Formula; Symmetry; Case; Theory; Remark; net magnetic moment μ [Bohr magnetons per atom]
Sc2ZrCo3; P4/mmm; -; GGA-PBEsol; doubtful; 0.11
Fe11Si5; Pm-3m, no. 221; -; optB88-vdW; -; 0.78
FeNi2Au; R-3m, no. 166; +0.75% biaxial strain parallel to (0001); GGA-PBEsol; -; 0.98
MgAg2MnO4; P2/m; -; GGA-PBEsol; -; 0.38
Cu2Co7Ni; P3m1, no. 156; under 20 GPa; EV93; -; 1.16
iron distannide; Fddd, no. 70; FM state; HSE; -; 0.85
Co2PtNi; Amm2, no. 38; -4.5% biaxial strain parallel to (100); DFT-LDA; -; 1.09
SmMnGe; P4/nmm; -; GGA-PBEsol; -; 2.73